polar Pca2₁ HfO2 containing Sc on 6.25% of cation sites together with compensating O-site vacancies on 1.56% of O sites, zero external stress, one Hf30Sc2O63 SQS supercell, one domain, index 1 for the long axis and 3 for the polar axis, pointing along P relative to fluorite by hybrid DFT (HSE06) (remark: not checked against measurements) → 33 component of the piezoelectric strain tensor d -1.4 pm/V, 31 component of the piezoelectric strain tensor d -3.5 pm/V, 32 component of the piezoelectric strain tensor d -1.5 pm/V, 15 component of the piezoelectric strain tensor d -3.2 pm/V, 24 component of the piezoelectric strain tensor d 5.6 pm/V, thin-film piezoelectric coefficient d33,f along c, substrate-clamped -2.80 pm/V